Calculated properties

Task: estimate the BEEF-vdW result for Mo2C (R-3m).
Answer: mean density of states in a window of roughly ±0.2 eV centred on EF 0.566 states/eV per atom and average Fermi velocity 5.272 10⁵ m/s

Task: estimate the DFT-r2SCAN result for a neutral oxygen-site vacancy (V_O) (next to 2 Bi and 1 In) in InBiO₄ (No. 13) (24-atom host supercell, chemical potentials taken from the elemental phases).
Answer: E_form 1.94 eV

Task: estimate the HISS result for a Sr₂Cu(101) slab (No. 139) (11.0 Å slab).
Answer: E_vac − EF 2.62 eV

Q: What does PBEsol+DMFT give for a WTiSiGe₃(100) slab (No. 5) (10.5 Å slab)?
A: The long-time d-shell moment in the paramagnet (maximum over sites) is 0.150 Bohr magnetons, the maximum instantaneous local moment of a d shell is 1.639 Bohr magnetons and the mass enhancement factor is 1.058.

Task: estimate the DFT-HSE06 result for lead replacing magnesium (Pb_Mg) in magnesium orthogermanate (No. 227) (1 out of 16).
Answer: substitutional energy 6.76 eV

Task: estimate the MACE-MPA-0 (machine-learned potential) result for La₄NiPd₃Zn₂ (No. 8).
Answer: enthalpy of formation -0.64 eV per atom

Q: What does DFT-r2SCAN give for gallium replacing germanium (Ga_Ge) (site 2 of 2) in CdZnGe₂As₄ (No. 82) (1 out of 8)?
A: The substitutional energy is -0.22 eV.

Task: estimate the DFT-HSE06 result for a (0001)-oriented film of Cr₃N₂ (roughly 7 Å in thickness, outermost N sites occupied by P).
Answer: E_vac − EF 5.47 eV

Task: estimate the DFT-HSE06 result for a neutral As vacancy (site 2 of 4) in In6GaAs7 (I-4m2) (28-atom cell).
Answer: calculated max. energy gap near EF 0.292 eV and calculated E_LUMO − E_HOMO 0.000 eV

Task: estimate the DFT-HSE06 result for zinc replacing gallium (Zn_Ga) in K₂LiGaF₆ (No. 225) (1 out of 4).
Answer: total spin magnetic moment of the cell 1 Bohr magnetons and largest on-site spin moment 0.258 Bohr magnetons

Q: What does r2SCAN+D3(BJ) give for a two-dimensional (2D) nanosheet of 1T-tantalum disulfide (No. 164) (5-layer slab)?
A: The cleavage energy Ecl is 0.49 J/m2.

Q: What does DFT-HSE06 give for a Ca₂Mg₃Zn(101̄0) slab (No. 194) (15.9 Å slab) (remark: doubtful: it includes the strain energy of another functional's geometry)?
A: The E_surf is 0.70 J/m2.

Task: estimate the MGGAC result for a HfTiNi₂(112̄0) slab (No. 166) (6.2 Å slab).
Answer: calculated energy band gap 0.00 eV

Q: What does rSCAN give for arsenic replacing phosphorus (As_P) in pyrite-type platinum diphosphide (No. 205) (1 out of 32) (remark: doubtful: it includes the strain energy of another functional's geometry)?
A: The substitutional energy is 0.45 eV.

Q: What does DFT-r2SCAN give for an YbHg₃(0001) slab (No. 194) (9.9 Å slab)?
A: The E_surf is 0.63 J/m2.

Q: What does optB88-vdW give for a neutral vanadium-site vacancy (v_V) in VMo₅Ge₂ (No. 115) (32-atom host supercell, chemical potentials taken from the elemental phases) (remark: doubtful: it includes the strain energy of another functional's geometry)?
A: The E_form is 2.27 eV.

Q: What does DFT-PBEsol give for a neutral interstitial hydrogen atom (Hᵢ) in Au₂Al (No. 141) (30-atom host supercell, Au-rich regime)?
A: The E_form is 0.70 eV.

Q: What does DFT-PBEsol give for Ir₄Pt₅ (No. 139)?
A: The lowest zone-centre optic mode frequency (negative when imaginary) is 99.78 cm⁻¹.

Q: What does r2SCAN+SOC give for the (11-20) surface of NaZr2AsTe2 (R-3m) (7.9 Å film) (remark: doubtful: it includes the strain energy of another functional's geometry)?
A: The E_surf is 0.78 J/m2.

Task: estimate the vdW-DF3-opt1 result for phosphorus replacing selenium (P_Se) (3-fold site) in Pt₄CuSe₈ (No. 166) (1 out of 16).
Answer: mean density of states in a window of roughly ±0.4 eV centred on EF 0.299 states/eV per atom

Task: estimate the PET-OMat-S (machine-learned potential) result for a zirconium dodecaboride(001) slab (No. 225) (3.7 Å slab).
Answer: E_surf 3.30 J/m2

Task: estimate the PET-MAD-S 1.6 (machine-learned potential) result for selenium replacing boron (Se_B) (6-fold site) in Ru₂B₃ (No. 194) (1 out of 24).
Answer: substitutional energy 3.69 eV

Q: What does DFT-HSE06 give for the (110) surface plane of frankdicksonite (barium fluoride) (6.5 Å slab)?
A: The EA is 0.58 eV.

Q: What does DFT-r2SCAN give for the (010) surface of Sc6ZnSe5 (C2/m) (17.2 Å film)?
A: The E_surf is 0.92 J/m2.

Task: estimate the LAK result for Cd₄TeS₂Se (No. 8) (remark: doubtful: it includes the strain energy of another functional's geometry).
Answer: excess enthalpy over a mechanical mixture of Cm Cd₄S₃Se and Cm Cd₄Te₃Se 25.34 meV/atom

Task: estimate the vdW-DF2 result for iridium replacing chromium (Ir_Cr) in cubic Laves phase NbCr₂ (1 out of 16).
Answer: mean density of states in a window of roughly ±0.4 eV centred on EF 1.298 states/eV per atom

Q: What does DFT-r2SCAN give for Mg2La2Sb2O (I4/mmm)?
A: The cell parameter a is 4.500 Å, the lattice constant c is 16.23 Å, the ρ is 5.921 g/cm3, the mean nearest-neighbor separation is 2.603 Å and the avg. distance from Sb to its 9 NNs is 3.173 Å.

Task: estimate the DFT-r2SCAN result for silicon replacing arsenic (Si_As) (next to 6 Zr) in HfZrSbAs (No. 164) (1 out of 8).
Answer: cell parameter a 3.914 Å, lattice constant c 13.27 Å, average nearest-neighbor distance at the 6-coordinate dopant site 2.639 Å and per-atom volume change ΔV/V0 -0.096 %

Q: What does DFT-r2SCAN give for the (100) surface of CaAu2GaAl (I-4m2) (8.3 Å film)?
A: The mean density of states in a window of roughly ±0.2 eV centred on EF is 0.538 states/eV per atom.

Q: What does vdW-DF-cx give for a Heusler ScAu₂Al(110) slab (9.2 Å slab)?
A: The E_vac − EF is 3.88 eV.

Q: What does r2SCAN+D3(BJ)-ATM give for a neutral zinc-site vacancy (V_Zn) (site 1 of 2) in Rb₂Zn₃S₄ (No. 72) (36-atom supercell)?
A: The total spin magnetic moment of the cell is 2 Bohr magnetons and the largest on-site spin moment is 0.300 Bohr magnetons.

Task: estimate the DFT-HSE06 result for nitrogen replacing boron (N_B) in alpha-molybdenum diboride (No. 191) (1 out of 16).
Answer: mean density of states in a window of roughly ±0.4 eV centred on EF 0.261 states/eV per atom